DFT results

monoclinic SrCa₅Se₆ (C2/m, #12), arsenic atom occupying a selenium lattice site (site 1 of 2), 1 in 18 by HSE06 => substitution energy 3.15 eV
hexagonal Ti₃Ir₂Ge₃ (P-62m, #189), aluminum atom occupying a germanium lattice site, 1 in 9 by MS-PBEl (remark: doubtful: it includes the strain energy of another functional's geometry) => substitution energy 0.11 eV
Fe3Al (Fm-3m), Ca substituting for Fe (next to 4 Al and 4 Fe), 1 in 24 by PBEsol => substitution energy 3.29 eV
trigonal Sc₁₀Ge₃Te₃ (P31m, #157), aluminum atom occupying a germanium lattice site, 1 in 9 by WC (remark: doubtful: it includes the strain energy of another functional's geometry) => substitution energy 1.27 eV
L12 PdCu₃ (Pm-3m, #221), scandium atom occupying a palladium lattice site, 1 in 8 by MACE-MPA-0 (machine-learned potential) => substitution energy -0.06 eV
monoclinic Ca₂HfZrSb₄ (P2/m, #10), selenium atom occupying an antimony lattice site (next to 3 Ca, 1 Hf and 2 Zr), 1 in 16 by HSE06 => substitution energy -1.38 eV
orthorhombic MgCu₂SiS₄ (Pmn2₁, #31), chromium atom occupying a copper lattice site, 1 in 8 by PBEsol => substitution energy 1.18 eV
K2NiF4-type Sr₂RuO₄, scandium atom occupying a strontium lattice site, 1 in 10 by vdW-DF2 (remark: doubtful: it includes the strain energy of another functional's geometry) => substitution energy -0.37 eV
SrCu7O12 (Im-3), Zn substituting for Cu (4-fold site), 1 in 14 by r2SCAN => substitution energy -0.80 eV
hexagonal ZrIrSn (P-62c, #190), gallium atom occupying a tin lattice site, 1 in 12 by SevenNet-0 (machine-learned potential) => substitution energy -0.32 eV
monoclinic Mg₂SnZnO₄ (Pm, #6), aluminum atom occupying a tin lattice site, 1 in 4 by MACE-MPA-0 (machine-learned potential) => substitution energy -4.28 eV
trigonal BaMgZn₂Ga₂ (P-3m1, #164), aluminum atom occupying a zinc lattice site, 1 in 18 by SevenNet-0 (machine-learned potential) => substitution energy 0.04 eV